At the DFT-r2SCAN level, interstitial C at the asymmetric 104° grain boundary (2 -3 5)/(-1 0 -1) in MnP-type NiSi (site ranked 133 of 147 from the most stable by a learned potential, 0.79 solute atoms per nm²) (remark: not checked against measurements; may depend on the cell's size) shows an energy change on segregation from the most stable site in bulk NiSi (negative for binding) of 0.29 eV.